Calculated properties

According to r2SCAN, an O atom (bonded to 1 Ga and 2 Zn; 3.79 Å from the defect) at an O vacancy holding two H (charge 0; as two H on metals; the missing O was bonded to 4 Zn; nearest metals Zn at 1.7 Å, Zn at 1.8 Å, Zn at 2.8 Å, Zn at 2.9 Å and Zn at 3.7 Å) in amorphous GaZnO_x (Ga/Zn = 1/5) (remark: not checked against measurements; a learned potential made the glass; with the core hole its sign may differ) has a ΔEB(O 1s, initial state) with respect to the pristine-film O average of -0.13 eV and a ΔEB(O 1s, initial state) with respect to the same site in the defect-free cell of 0.23 eV.
According to r2SCAN, an O atom (bonded to 2 In and 1 Zn; 3.92 Å from the defect) at an O vacancy holding one H (charge +1; as H on metal; the missing O was bonded to 2 In, 1 Ga and 1 Zn; nearest metals Ga at 1.8 Å, Zn at 2.0 Å, In at 2.5 Å, In at 3.1 Å and In at 3.7 Å) in low-density a-InGaZnO₄ (ρ = 5.24 g/cm³) (remark: not checked against measurements; a learned potential made the glass; without the cell's charged background, about 0.2 eV higher per unit of positive charge; with the core hole its sign may differ) has a ΔEB(O 1s, initial state) with respect to the pristine-film O average of 0.02 eV and a ΔEB(O 1s, initial state) with respect to the same site in the defect-free cell of 0.21 eV.
At the r2SCAN level, an O atom (bonded to 2 In and 1 Ga; 3.48 Å from the defect) at interstitial H (charge +1; as a hydroxyl; nearest metals Zn at 2.5 Å, In at 2.6 Å, In at 2.9 Å, In at 3.1 Å and Ga at 3.2 Å) in a-InGaZnO (In:Ga:Zn = 4:2:3) (remark: not checked against measurements; a learned potential made the glass; without the cell's charged background, about 0.2 eV higher per unit of positive charge; with the core hole its sign may differ) shows a ΔEB(O 1s, initial state) with respect to the pristine-film O average of -0.05 eV and a ΔEB(O 1s, initial state) with respect to the same site in the defect-free cell of 0.15 eV.
According to r2SCAN, an O atom (bonded to 3 In and 1 Zn; 2.51 Å from the defect) at an O vacancy holding two H (charge +2; as one H on metal and a hydroxyl; the missing O was bonded to 3 In and 1 Zn; nearest metals Zn at 1.9 Å, In at 2.1 Å, In at 2.2 Å, In at 2.4 Å and In at 3.6 Å) in a-InGaZnO (In:Ga:Zn = 4:1:1) (remark: not checked against measurements; a learned potential made the glass; without the cell's charged background, about 0.2 eV higher per unit of positive charge; with the core hole its sign may differ) has a ΔEB(O 1s, initial state) with respect to the pristine-film O average of 0.61 eV and a ΔEB(O 1s, initial state) with respect to the same site in the defect-free cell of 0.43 eV.
According to r2SCAN, interstitial H (charge -1; with two electrons trapped on metals) in a-InGaZnO (In:Ga:Zn = 3:2:1) (remark: not checked against measurements; a learned potential made the glass; without the cell's charged background, about 0.2 eV higher per unit of positive charge; with the core hole its sign may differ; some sites may ionize in a larger cell; some sites include a lasting rearrangement of the glass; most sites are probably less stable than at charge +1) has a site-averaged initial-state chemical shift of the O 1s binding energy (mean for O up to 4 Å from the defect, OH groups excluded, relative to their own defect-free values, 8 defect sites) of -0.07 eV, an O 1s core-level shift ΔEB in the initial-state approximation, averaged over O within 4 Å of the defect excluding hydroxyl groups and referenced to those atoms without the defect (lowest value among 8 sites) of -0.16 eV and a highest of 8 per-site averages of the initial-state O 1s XPS binding energy shift for non-hydroxyl oxygen within 4 Å of the defect, with respect to the same atoms in its absence of 0.10 eV.
According to r2SCAN, an O atom (bonded to 1 In and 2 Ga; 3.18 Å from the defect) at an O vacancy holding one H (charge +1; as H on metal; the missing O was bonded to 3 In and 1 Ga; nearest metals In at 2.1 Å, In at 2.4 Å, In at 2.5 Å, Ga at 3.2 Å and Ga at 3.4 Å) in amorphous InGaO_x (In/Ga = 3/1) (remark: not checked against measurements; a learned potential made the glass; includes a lasting rearrangement of the glass; without the cell's charged background, about 0.2 eV higher per unit of positive charge; with the core hole its sign may differ) has a ΔEB(O 1s, initial state) with respect to the pristine-film O average of 0.26 eV and a ΔEB(O 1s, initial state) with respect to the same site in the defect-free cell of 0.22 eV.
At the r2SCAN level, an O atom (bonded to 2 In and 2 Zn; 2.92 Å from the defect) at interstitial H (charge -1; as a hydroxyl; nearest metals Zn at 2.3 Å, Zn at 2.3 Å, Zn at 2.5 Å, In at 2.6 Å and Ga at 2.7 Å) in amorphous In-Ga-Zn oxide (In:Ga:Zn = 5:1:6) (remark: not checked against measurements; a learned potential made the glass; it may ionize in a larger cell; metals trap two of the electrons, and in HSE06 such forms are almost never as stable as charge +1; includes a lasting rearrangement of the glass; without the cell's charged background, about 0.2 eV higher per unit of positive charge; with the core hole its sign may differ) shows a ΔEB(O 1s, initial state) with respect to the pristine-film O average of -0.37 eV and a ΔEB(O 1s, initial state) with respect to the same site in the defect-free cell of -0.81 eV.
According to r2SCAN, an O atom (bonded to 1 In and 3 Zn; 3.36 Å from the defect) at an O vacancy (charge +2; the missing O was bonded to 1 In and 2 Zn; nearest metals Zn at 2.2 Å, Zn at 2.3 Å, In at 2.4 Å, Zn at 3.1 Å and In at 3.1 Å) in a-InGaZnO (In:Ga:Zn = 2:1:3) (remark: not checked against measurements; a learned potential made the glass; without the cell's charged background, about 0.2 eV higher per unit of positive charge; with the core hole its sign may differ) has a ΔEB(O 1s, initial state) with respect to the pristine-film O average of 0.11 eV and a ΔEB(O 1s, initial state) with respect to the same site in the defect-free cell of 0.13 eV.
According to r2SCAN, an O atom (bonded to 3 In; 3.32 Å from the defect) at an O vacancy holding one H (charge -1; as H on metal; the missing O was bonded to 3 In; nearest metals In at 2.0 Å, In at 2.0 Å, In at 2.2 Å, In at 3.3 Å and In at 3.8 Å) in amorphous In-Zn oxide (In:Zn = 2:1) (remark: not checked against measurements; a learned potential made the glass; the structure isn't a minimum in HSE06; it may ionize in a larger cell; metals trap two of the electrons, and in HSE06 such forms are almost never as stable as charge +1; includes a lasting rearrangement of the glass; without the cell's charged background, about 0.2 eV higher per unit of positive charge; with the core hole its sign may differ) has a ΔEB(O 1s, initial state) with respect to the pristine-film O average of -0.24 eV and a ΔEB(O 1s, initial state) with respect to the same site in the defect-free cell of 0.16 eV.
According to r2SCAN, an O atom (bonded to 2 In and 1 Zn; 2.28 Å from the defect) at interstitial H (charge -1; as a hydroxyl; nearest metals Ga at 2.3 Å, In at 2.4 Å, In at 2.4 Å, Zn at 2.5 Å and Ga at 2.5 Å) in amorphous In-Ga-Zn oxide (In:Ga:Zn = 2:2:1) (remark: not checked against measurements; a learned potential made the glass; it may ionize in a larger cell; metals trap two of the electrons, and in HSE06 such forms are almost never as stable as charge +1; without the cell's charged background, about 0.2 eV higher per unit of positive charge; with the core hole its sign may differ) has a ΔEB(O 1s, initial state) with respect to the pristine-film O average of -0.98 eV and a ΔEB(O 1s, initial state) with respect to the same site in the defect-free cell of -0.10 eV.
According to r2SCAN, an O atom (bonded to 3 Ga; 1.54 Å from the defect) at interstitial H (charge -1; as a hydroxyl; nearest metals Ga at 2.4 Å, Ga at 2.5 Å, Ga at 2.5 Å, Ga at 2.6 Å and Ga at 2.7 Å) in Ga₂O₃ with an amorphous structure (remark: not checked against measurements; a learned potential made the glass; metals trap two of the electrons, and in HSE06 such forms are almost never as stable as charge +1; includes a lasting rearrangement of the glass; without the cell's charged background, about 0.2 eV higher per unit of positive charge; with the core hole its sign may differ) has a ΔEB(O 1s, initial state) with respect to the pristine-film O average of 0.26 eV and a ΔEB(O 1s, initial state) with respect to the same site in the defect-free cell of -0.44 eV.
At the r2SCAN level, an O atom (bonded to 3 In; to 3 In and 1 Ga without the defect; 2.63 Å from the defect) at an O vacancy holding one H (charge -1; as H on metal; the missing O was bonded to 2 In and 2 Zn; nearest metals In at 2.2 Å, In at 2.2 Å, Zn at 2.5 Å, Zn at 2.9 Å and Zn at 3.0 Å) in a-InGaZnO (In:Ga:Zn = 2:1:2) (remark: not checked against measurements; a learned potential made the glass; it may ionize in a larger cell; metals trap two of the electrons, and in HSE06 such forms are almost never as stable as charge +1; includes a lasting rearrangement of the glass; without the cell's charged background, about 0.2 eV higher per unit of positive charge; with the core hole its sign may differ) shows a ΔEB(O 1s, initial state) with respect to the pristine-film O average of -0.38 eV and a ΔEB(O 1s, initial state) with respect to the same site in the defect-free cell of -0.45 eV.
According to r2SCAN, an O atom (bonded to 2 Ga and 1 Zn; 2.77 Å from the defect) at an O vacancy holding one H (charge -1; as H on metal; the missing O was bonded to 3 Ga; nearest metals Ga at 1.3 Å, Ga at 2.0 Å, Ga at 2.4 Å, Ga at 3.0 Å and Ga at 3.5 Å) in amorphous GaZnO_x (Ga/Zn = 5/1) (remark: not checked against measurements; a learned potential made the glass; metals trap two of the electrons, and in HSE06 such forms are almost never as stable as charge +1; without the cell's charged background, about 0.2 eV higher per unit of positive charge; with the core hole its sign may differ) has a ΔEB(O 1s, initial state) with respect to the pristine-film O average of -0.41 eV and a ΔEB(O 1s, initial state) with respect to the same site in the defect-free cell of -0.31 eV.
According to r2SCAN, an O atom (bonded to 2 In and 2 Zn; 3.30 Å from the defect) at interstitial H (charge -1; as a hydroxyl; nearest metals In at 2.6 Å, Zn at 2.7 Å, In at 2.8 Å, Zn at 2.8 Å and Zn at 2.9 Å) in amorphous InZnO_x (In/Zn = 1/2) (remark: not checked against measurements; a learned potential made the glass; metals trap two of the electrons, and in HSE06 such forms are almost never as stable as charge +1; includes a lasting rearrangement of the glass; without the cell's charged background, about 0.2 eV higher per unit of positive charge; with the core hole its sign may differ) has a ΔEB(O 1s, initial state) with respect to the pristine-film O average of -0.20 eV and a ΔEB(O 1s, initial state) with respect to the same site in the defect-free cell of -0.33 eV.
According to r2SCAN, an O atom (bonded to 1 In, 1 Ga and 1 Zn; 3.04 Å from the defect) at an O vacancy (charge 0; the missing O was bonded to 1 In, 1 Ga and 1 Zn; nearest metals In at 1.1 Å, Zn at 1.8 Å, Ga at 2.9 Å, Zn at 3.1 Å and Zn at 3.3 Å) in amorphous In-Ga-Zn oxide (In:Ga:Zn = 1:1:4) (remark: not checked against measurements; a learned potential made the glass; with the core hole its sign may differ) has a ΔEB(O 1s, initial state) with respect to the pristine-film O average of -0.47 eV and a ΔEB(O 1s, initial state) with respect to the same site in the defect-free cell of -0.14 eV.
According to r2SCAN, an O atom (neighbours Ga at 1.84 Å (which has 4 O), Zn at 1.87 Å (4 O), Zn at 1.99 Å (4 O); 2.63 Å from the defect) at an O vacancy (charge +2; the missing O was bonded to 1 Ga and 2 Zn; nearest metals Zn at 2.1 Å, Ga at 2.5 Å, Zn at 2.5 Å, Ga at 2.6 Å and Ga at 3.7 Å) in amorphous GaZnO_x (Ga/Zn = 1/2) (remark: not checked against measurements; a learned potential made the glass; without the cell's charged background, about 0.2 eV higher per unit of positive charge; with the core hole its sign may differ) has a ΔEB(O 1s, initial state) with respect to the pristine-film O average of 0.25 eV and a ΔEB(O 1s, initial state) with respect to the same site in the defect-free cell of 0.57 eV.